First-principles data

Al4Mn5Ta (space group P4/mmm, No. 123) | GGA-PBEsol | cell parameter a: 2.986 Å | cell parameter along the c axis: 14.28 Å | theoretical density: 7.349 g/cc | mean NN distance: 2.536 Å | smallest interatomic separation: 2.524 Å